Calculated properties

[PBEsol ΔSCF on r²SCAN+rVV10 geometries] clean GaN(10-10) surface, surface Ga atom (bonded to 3 N, and to Cl of the adsorbate; 0.1 Å below the adsorbate-free surface's top heavy atom; Ga-N 1.89 to 1.99 Å, Ga-adsorbate Cl 2.25 Å; one of 2 alike) beside intact adsorbed TaCl5, adsorbed at a surface density of 1.01 × 10¹⁴ per cm² (remark: its lab check passed, but had no case like this; partly dissociated, with a bond stretched by over 18%): EB(Ga 2p3/2) − EB(substrate Ga 2p3/2) = 0.87 eV
[HSE06 ΔSCF on r²SCAN+rVV10 geometries] bare β-Ga2O3(010), surface Ga atom (bonded to 3 O, and to Cl of the adsorbate; 0.1 Å below the adsorbate-free surface's top heavy atom) beside reacted Cl2 (split into Cl (on O) and Cl (on Ga)), coverage 0.73 per nm² (remark: its lab check passed, but had no case like this; the surface is metastable, as it has a lower form; other products may be lower): EB(Ga 2p3/2) − EB(substrate Ga 2p3/2) = 0.20 eV